compound	space group	system	theory	remark	result
C₂SbTeZr₄	P6̄m2	-	DFT-PBEsol	-	VRH shear modulus G 76.37 GPa; Young's modulus (Voigt–Reuss–Hill average) 195.4 GPa; elastic modulus C11 214.4 GPa; elastic modulus C12 114.2 GPa; elastic modulus C13 103.7 GPa; elastic modulus C33 261.4 GPa
N₂OTi₂	Cmc2₁	-	OFR2	-	electron band mass 0.94 mₑ
Ca5S4Se	C2/m	-	DFT-HSE06	-	ΔHf -2.30 eV atom⁻¹
HOSeY	P2₁/m	-	DFT-PBEsol	without LO-TO splitting	highest-frequency Γ mode without LO–TO splitting 3451 cm^-1
HfSi₆TaV	P2	-	PET-OMAD-S (machine-learned potential)	without LO-TO splitting	highest-frequency Γ mode without LO–TO splitting 408 cm^-1
iron tetrafluoride	Cmmm	-0.75% uniaxial strain along [100]	rVV10	not the ground state; doubtful: two programs disagree under rVV10	calculated bandgap energy 0.32 eV
HfK₂O₆Te	Fm3̄m	-2.4% uniaxial strain along [001]	B3PW91	-	calculated Eg (direct) 4.674 eV
MgSSe₃Sn₃	R3m	-	PET-OMat-S (machine-learned potential)	-	bulk modulus B 36 GPa
F₆SnSr	R3̄m	-	r2SCAN+rVV10	-	ΔHf -3.36 eV atom⁻¹
LaGaTeSe	Pmc21	-	DFT-HSE06	-	calculated bandgap energy 0.63 eV
NY₃Zn	Pmmm	-	PET-OMat-S (machine-learned potential)	without LO-TO splitting	highest-frequency Γ mode without LO–TO splitting 414 cm^-1
Sc4AsSb2Bi	P2/m	-3.6% biaxial strain in the (001) plane, other dimensions held	DFT-PBEsol	-	calculated bandgap energy 0.00 eV
Cu₄InSc	F4̄3m	-	DFT-PBEsol	without LO-TO splitting	highest-frequency Γ mode without LO–TO splitting 314 cm^-1
ScPd5Sb	P4/mmm	-	DFT-PBEsol	-	room-temperature resistivity 17.1 uOhm cm
HfRhPtZn	I-4m2	-	DFT-r2SCAN	-	DOS near EF (about ±0.2 eV) 0.266 states/eV per atom; average electron speed at the Fermi level 7.818 10⁵ m/s; Drude plasma energy ħω_p averaged over directions 5.359 eV; ħω_p,ab 2.933 eV; c-axis unscreened plasma energy 8.303 eV; product of resistivity and electron mean free path, averaged over directions 14.12 10⁻¹⁶ Ω m²
Ca2Rh3	Immm	-	DFT-PBEsol	without LO-TO splitting	highest-frequency Γ mode without LO–TO splitting 263 cm^-1